Simulation summary

Task: estimate the r2SCAN result for Si substituting for As (next to 2 Ga and 2 In) in In3GaAs3Sb (Pmm2) (1 in 12) (remark: doubtful).
Answer: energy of substitution 1.43 eV